At the SevenNet-l3i5+D3(BJ) (machine-learned potential) level, rock salt SrO (space group Fm-3m) shows an isotropic aggregate VP of 5.702 km/s, a polycrystalline transverse sound velocity of 3.387 km/s and a Debye temperature from elastic constants of 432.8 K. In experiments on it, the longitudinal speed of sound is 5.674 km/s (rock salt, single crystal, 300 K, Hill average from single-crystal constants, ultrasonic pulse), the transverse speed of sound is 3.43 km/s (300 K, Hill average of single-crystal elastic constants) and the Debye temperature is 446 K (rock salt, calorimetric, from very high temperature heat capacity).
At the DFT (PBEsol) level, Sc3InC (scandium indium carbide) (space group Pm-3m) (at the lattice parameters of Ti3InC) shows an isotropic aggregate VP of 8.326 km/s, a polycrystalline transverse sound velocity of 4.818 km/s and a Debye temperature from elastic constants of 648.3 K.
At the PET-OMAD-S (machine-learned potential) level, ZrPtGe (space group F-43m) shows an isotropic aggregate VP of 4.688 km/s, a polycrystalline transverse sound velocity of 2.383 km/s and a Debye temperature from elastic constants of 296.9 K.
According to PET-OMAD-S (machine-learned potential), ordered AlAs0.75P0.25 (space group P-43m) has an isotropic aggregate VP of 5.960 km/s, a polycrystalline transverse sound velocity of 3.314 km/s and a Debye temperature from elastic constants of 390.7 K.
At the DFT (PBEsol) level, B2 AlIr (space group Pm-3m) shows an isotropic aggregate VP of 5.314 km/s, a polycrystalline transverse sound velocity of 2.727 km/s and a Debye temperature from elastic constants of 383.1 K.
At the PET-MAD-S 1.6 (machine-learned potential) level, the Ta-Nb compound TaNb2 (space group Fd-3m) shows an isotropic aggregate VP of 4.438 km/s, a polycrystalline transverse sound velocity of 1.897 km/s and a Debye temperature from elastic constants of 241.9 K.
At the PET-OMAD-S (machine-learned potential) level, B4AsN3 (space group P-43m) shows an isotropic aggregate VP of 11.17 km/s, a polycrystalline transverse sound velocity of 6.910 km/s and a Debye temperature from elastic constants of 1149 K.
At the DFT (PBEsol) level, zinc-blende CdS (space group F-43m) (+2.25% biaxial strain in the (110) plane) shows an isotropic aggregate VP of 4.086 km/s, a polycrystalline transverse sound velocity of 1.965 km/s and a Debye temperature from elastic constants of 224.3 K. Measurements on unstrained CdS (P63mc) find a longitudinal speed of sound of 4.5 km/s (300 K) and a Debye temperature of 216 K (calorimetric, low-temperature limit, T = 0; Mn impurity present). Measurements on unstrained CdS (hexagonal, class 6mm, P63mc) find a transverse speed of sound of 1800 m/s (piezoelectrically stiffened shear mode v4D).
According to DFT (PBEsol), Sr2NH (space group R-3m) (under uniaxial strain of -1.2% in the [11-20] direction) has an isotropic aggregate VP of 4.603 km/s, a polycrystalline transverse sound velocity of 2.766 km/s and a Debye temperature from elastic constants of 341.1 K.
At the DFT (PBEsol) level, Nb4Fe3RuSb4 (niobium iron ruthenium antimonide) (space group P-43m) shows an isotropic aggregate VP of 5.738 km/s, a polycrystalline transverse sound velocity of 3.026 km/s and a Debye temperature from elastic constants of 387.5 K.
At the PET-OMAD-S (machine-learned potential) level, the Pt-K compound PtK2 (space group Fm-3m) shows an isotropic aggregate VP of 2.557 km/s, a polycrystalline transverse sound velocity of 1.789 km/s and a Debye temperature from elastic constants of 177.0 K.
According to PET-OMAD-S (machine-learned potential), C15 HfNi2 (space group Fd-3m) has an isotropic aggregate VP of 4.779 km/s, a polycrystalline transverse sound velocity of 2.559 km/s and a Debye temperature from elastic constants of 358.8 K.
At the DFT-LDA level, Ti3RuOs2 (space group P-3m1) shows an isotropic aggregate VP of 6.020 km/s, a polycrystalline transverse sound velocity of 3.287 km/s and a Debye temperature from elastic constants of 453.2 K.
At the PET-OMAD-S (machine-learned potential) level, antifluorite Mg2Sn (external pressure of 1.5 GPa) shows an isotropic aggregate VP of 4.526 km/s, a polycrystalline transverse sound velocity of 2.484 km/s and a Debye temperature from elastic constants of 283.2 K. When Mg2Sn (Fm-3m) at ambient pressure is measured, the Debye temperature is 240 K.
According to EAM (force field), Mo3Ag (space group Pm-3m) has an isotropic aggregate VP of 4.811 km/s, a polycrystalline transverse sound velocity of 2.252 km/s and a Debye temperature from elastic constants of 290.6 K.
According to DFT (PBEsol), L12 CuPd3 has an isotropic aggregate VP of 4.904 km/s, a polycrystalline transverse sound velocity of 2.308 km/s and a Debye temperature from elastic constants of 322.3 K.